Formula, Space group, Method, Permittivity at 633 nm (ε1), Permittivity at 633 nm (ε2)
Pd7AuAs2 (palladium gold arsenide), No. 139, r²SCAN, -4.1, 14
Ba2CuP2, C2/m, r2SCAN+rVV10, 11, 9.0
intermetallic Ru3Rh2Pt, No. 12, r²SCAN, -35, 38
intermetallic SrAg3Al3, No. 11, r²SCAN, -9.1, 21